{"formula": "gas-phase insertion pathway from TaBr5 + SiCl2 to Ta(SiBrCl2)Br4", "xc": "PW6B95-D3(BJ)//ωB97X-D3(BJ)", "remark": "the same calculation in ωB97M-V missed its lab check on transition metals' reaction enthalpies; the bond is only partly broken in the product", "enthalpy change from reactants to products at 298 K [kJ/mol]": -128.0}
{"formula": "gas-phase reaction TiCl3(NMe2) → TiHCl3 + MeN=CH2", "xc": "ωB97M-V//PBE0-D3(BJ)", "remark": "not checked against measurements", "reaction enthalpy change, ΔH_rxn (298 K) [kJ/mol]": 225.7, "Gibbs free energy of reaction at 298 K and 1 bar [kJ/mol]": 177, "Gibbs free energy of reaction at 500 K and 1 bar [kJ/mol]": 143, "Gibbs free energy of reaction at 700 K and 1 bar [kJ/mol]": 109}
{"formula": "the gas-phase reaction Pt(acac)2 → Pt(acac) + acac", "case": "acac: acetylacetonate", "xc": "r2SCAN+rVV10//PBE0-D3(BJ)", "remark": "not checked against measurements", "molar enthalpy of reaction at 298 K [kJ/mol]": 480.1}
{"formula": "the gas-phase reaction Ru(C2H5)Cp(CO)2 + Si(NH2)4 → Ru(NHSi(NH2)3)(C2H5)(CO)2 + CpH", "case": "second reactant: a molecular model of an amino group; surface modeled: silicon nitride", "xc": "PW6B95-D3(BJ)//ωB97X-D3(BJ) (ωB97X-V for some structures)", "remark": "not checked against measurements; the new group bends back onto the metal, which a surface may not allow", "enthalpy change from reactants to products at 298 K [kJ/mol]": 112.8}
{"formula": "gas-phase reaction Al(CH3)ClF → Al(CH3)Cl + F", "xc": "RPBE//PBE0-D3(BJ)", "remark": "not checked against measurements", "molar enthalpy of reaction at 298 K [kJ/mol]": 620.9}
{"formula": "the gas-phase reaction Mo(iPr-amd)3 + NH3 → Mo(NH2)(iPr-amd)2 + HiPr-amd", "case": "iPr-amd: N,N'-diisopropylacetamidinato", "xc": "ωB97M(2)//PBE0-D3(BJ)", "remark": "not checked against measurements; a ground state's spin is unsure", "reaction enthalpy change, ΔH_rxn (298 K) [kJ/mol]": 126.8}
{"formula": "gas-phase reaction RuCpEt(CO)2 + H2O → RuEt(OH)(CO)2 + CpH", "xc": "PBE0-D3(BJ)", "remark": "not checked against measurements", "reaction enthalpy change, ΔH_rxn (298 K) [kJ/mol]": 177.3, "reaction entropy at a temperature of 298 K and a pressure of 1 bar [J/(mol K)]": 36}
{"formula": "the gas-phase abstraction HfF4 + CH3 → HfF3 + CH3F", "xc": "PW6B95-D3(BJ)//ωB97X-D3(BJ)", "remark": "the same calculation in ωB97M-V missed its lab check on transition metals' reaction enthalpies; strong spin-orbit coupling is left out", "enthalpy change from reactants to products at 298 K [kJ/mol]": 187.9}
{"formula": "gas-phase reaction La(hfac)3 + H2O → La(OH)(hfac)2 + Hhfac", "case": "hfac: hexafluoroacetylacetonato", "xc": "ωB97M(2)//PBE0-D3(BJ)", "remark": "not checked against measurements", "reaction enthalpy change, ΔH_rxn (298 K) [kJ/mol]": 98.3}
{"formula": "the gas-phase reaction Nb(NEt2)5 + NH3 → Nb(NH2)(NEt2)4 + HNEt2", "xc": "ωB97M-V//PBE0-D3(BJ)", "remark": "not checked against measurements", "reaction enthalpy change, ΔH_rxn (298 K) [kJ/mol]": -15.8, "Gibbs free energy of reaction at 298 K and 1 bar [kJ/mol]": -34, "Gibbs free energy of reaction at 500 K and 1 bar [kJ/mol]": -47, "Gibbs free energy of reaction at 700 K and 1 bar [kJ/mol]": -60}
{"formula": "gas-phase reaction CH2CHNH2 → CH2CNH + H2", "xc": "r2SCAN-D4//PBE0-D3(BJ)", "remark": "not checked against measurements", "molar enthalpy of reaction at 298 K [kJ/mol]": 125.1}
{"formula": "gas-phase reaction CH3OH → CH2OH + H", "xc": "r2SCAN+rVV10//PBE0-D3(BJ)", "remark": "not checked against measurements", "molar enthalpy of reaction at 298 K [kJ/mol]": 379.2}
{"formula": "gas-phase reaction Al(C2H5)2(acac) → AlH(C2H5)(acac) + C2H4", "case": "acac: acetylacetonate", "xc": "ωB97M(2)//PBE0-D3(BJ)", "remark": "not checked against measurements", "molar enthalpy of reaction at 298 K [kJ/mol]": 122.2}
{"formula": "the gas-phase reaction Si(NEt2)4 + NH3 → Si(NH2)(NEt2)3 + HNEt2", "xc": "r2SCAN-D4//PBE0-D3(BJ)", "remark": "not checked against measurements", "reaction enthalpy change, ΔH_rxn (298 K) [kJ/mol]": -1.0}
{"formula": "reaction of Ni(CH2CHCH2)2 with CH3OH to form Ni(CH2CHCH2)(CH3O) and CH3CHCH2 in the gas phase", "xc": "ωB97M-V//ωB97X-D3(BJ)", "remark": "this method missed its lab check on transition metals' reaction enthalpies", "enthalpy change from reactants to products at 298 K [kJ/mol]": 65.9, "ΔG_rxn (100 °C, 1 bar) [kJ/mol]": 51.4, "ΔG_rxn (200 °C, 1 bar) [kJ/mol]": 48.3, "ΔG_rxn (300 °C, 1 bar) [kJ/mol]": 45.5, "ΔG_rxn (400 °C, 1 bar) [kJ/mol]": 42.8}
{"formula": "gas-phase reaction GeEt4 + H2O → GeEt3(OH) + C2H6", "xc": "ωB97M(2)//PBE0-D3(BJ)", "remark": "not checked against measurements", "reaction enthalpy change, ΔH_rxn (298 K) [kJ/mol]": -53.6}
{"formula": "the gas-phase reaction Ta(NEt2)5 → Ta(NHEt)(NEt2)4 + C2H4", "xc": "PBE0-D3(BJ)", "remark": "not checked against measurements", "reaction enthalpy change, ΔH_rxn (298 K) [kJ/mol]": 74.6, "reaction entropy at a temperature of 298 K and a pressure of 1 bar [J/(mol K)]": 186}
{"formula": "ligand redistribution Ti(CH3)Cl3(g) + AlH3(g) → TiH(CH3)Cl2(g) + AlH2Cl(g)", "xc": "PBE0-D3(BJ)//ωB97X-D3(BJ)", "remark": "not checked against measurements", "enthalpy change from reactants to products at 298 K [kJ/mol]": 30.4}
{"formula": "gas-phase reaction CH3NHCN → CH2NCN + H2", "xc": "RPBE//PBE0-D3(BJ)", "remark": "not checked against measurements", "molar enthalpy of reaction at 298 K [kJ/mol]": 98.7}
{"formula": "vapor-phase conversion of MoF6 to Mo(CH3CH(CH3)O)F5 by protonolysis with CH3CH(CH3)OH (byproduct HF)", "xc": "PBE0-D3(BJ)//ωB97X-D3(BJ)", "remark": "the same calculation in ωB97M-V missed its lab check on transition metals' reaction enthalpies", "enthalpy change from reactants to products at 298 K [kJ/mol]": -44.7}
{"formula": "gas-phase reaction GeI4 + H2S → GeI3(SH) + HI", "xc": "r2SCAN-D4//PBE0-D3(BJ)", "remark": "not checked against measurements", "reaction enthalpy change, ΔH_rxn (298 K) [kJ/mol]": 29.6}
{"formula": "gas-phase abstraction Pt(CH3)2(cod) + H → Pt(cyclo[CH2CH2CHCHCH2CHCHCH])(CH3)2 + H2", "case": "cod: 1,5-cyclooctadiene", "xc": "ωB97M-V//ωB97X-D3(BJ)", "remark": "this method missed its lab check on transition metals' reaction enthalpies", "enthalpy change from reactants to products at 298 K [kJ/mol]": -57.4, "ΔG_rxn (100 °C, 1 bar) [kJ/mol]": -69.3, "ΔG_rxn (200 °C, 1 bar) [kJ/mol]": -72.7, "ΔG_rxn (300 °C, 1 bar) [kJ/mol]": -76.1, "ΔG_rxn (400 °C, 1 bar) [kJ/mol]": -79.7}
{"formula": "gas-phase reaction Sc(OtBu)3 + NH3 → Sc(NH2)(OtBu)2 + tBuOH", "xc": "ωB97M-V//PBE0-D3(BJ)", "remark": "not checked against measurements", "reaction enthalpy change, ΔH_rxn (298 K) [kJ/mol]": 74.3, "Gibbs free energy of reaction at 298 K and 1 bar [kJ/mol]": 69, "Gibbs free energy of reaction at 500 K and 1 bar [kJ/mol]": 62, "Gibbs free energy of reaction at 700 K and 1 bar [kJ/mol]": 54}
{"formula": "gas-phase reaction BiH2I → BiH + HI", "xc": "PBE0-D3(BJ)", "remark": "not checked against measurements; spin-orbit coupling is treated only roughly", "reaction enthalpy change, ΔH_rxn (298 K) [kJ/mol]": 113.8, "reaction entropy at a temperature of 298 K and a pressure of 1 bar [J/(mol K)]": 114}
{"formula": "gas-phase reaction SiMe3(NHSiMe3) + NH3 → SiMe2(NH2)(NHSiMe3) + CH4", "xc": "r2SCAN-D4//PBE0-D3(BJ)", "reaction enthalpy change, ΔH_rxn (298 K) [kJ/mol]": -67.8}
{"formula": "the gas-phase reaction CH3C(CH2)NC(CH3)NC(CH3)CH3 → CH3C(CH2)NCNC(CH3)CH3 + CH3", "xc": "RPBE//PBE0-D3(BJ)", "remark": "not checked against measurements", "molar enthalpy of reaction at 298 K [kJ/mol]": 267.9}
{"formula": "gas-phase ligand-transfer reaction between MoO2I2 and SiH3N(CH3)2 that yields MoO2(N(CH3)2)I and SiH3I", "xc": "r2SCAN-D4//ωB97X-D3(BJ)", "remark": "not checked against measurements", "enthalpy change from reactants to products at 298 K [kJ/mol]": -22.1}
{"formula": "gas-phase reaction AsMe3 + NH3 → AsMe2(NH2) + CH4", "xc": "PBE0-D3(BJ)", "remark": "not checked against measurements", "reaction enthalpy change, ΔH_rxn (298 K) [kJ/mol]": -5.4, "reaction entropy at a temperature of 298 K and a pressure of 1 bar [J/(mol K)]": 5}
{"formula": "gas-phase oxidative addition of SiH2Cl2 to Ru(dmbd)(CO)2 to give Ru(SiH2Cl)(dmbd)Cl(CO)2", "case": "dmbd: 2,3-dimethylbutadiene", "xc": "ωB97M-V//ωB97X-D3(BJ)", "remark": "this method missed its lab check on transition metals' reaction enthalpies", "enthalpy change from reactants to products at 298 K [kJ/mol]": -69.6, "ΔG_rxn (100 °C, 1 bar) [kJ/mol]": -0.8, "ΔG_rxn (200 °C, 1 bar) [kJ/mol]": 17.5, "ΔG_rxn (300 °C, 1 bar) [kJ/mol]": 35.7, "ΔG_rxn (400 °C, 1 bar) [kJ/mol]": 53.6}
{"formula": "gas-phase reaction CH2CHCHCCCH2 → CH2CCCHCCH + H2", "xc": "ωB97M-V//PBE0-D3(BJ)", "remark": "not checked against measurements", "molar enthalpy of reaction at 298 K [kJ/mol]": 191.2}
{"formula": "gas-phase reaction Ru(dmbd)(CO)3 → Ru(dmbd)(CO)2 + CO", "case": "dmbd: 2,3-dimethylbutadiene", "xc": "optB88-vdW//PBE0-D3(BJ)", "remark": "the same calculation in ωB97M-V missed its lab check", "molar enthalpy of reaction at 298 K [kJ/mol]": 175.4}
{"formula": "the gas-phase reaction CH3CH2OH → C2H4 + H2O", "xc": "rev-vdW-DF2//PBE0-D3(BJ)", "remark": "not checked against measurements", "molar enthalpy of reaction at 298 K [kJ/mol]": 53.1}